DFT results

V_O + 2 H near the a-Al2O3/a-InGaZnO4 interface, 5.1 Å into the amorphous Al2O3 from interface 2 by r²SCAN (remark: one site in one model; includes a wider rearrangement of the stack; a lower structure may be missing; the passivant doesn't stay bonded at the defect; an unsure charge correction; not checked against measurements) -> Eb (positive = bound) vs. 2 isolated interstitial H atoms 5.2 Å into a-Al2O3, EF at the VBM of a-InGaZnO4 -0.14 eV, interstitial-H binding energy (positive if bound) relative to 2 separate H_i 5.2 Å into amorphous Al2O3, Fermi energy at the a-InGaZnO4 gap center -0.14 eV, EB (bound if positive) relative to 2 separate interstitial H atoms at 5.2 Å in a-Al2O3, for EF = E_CBM(a-InGaZnO4) -0.14 eV